crystal & space group & theory & average volume per atom [A^3/atom] \\
\hline
VSi2I6 & C2/m & LDA & 31.6 \\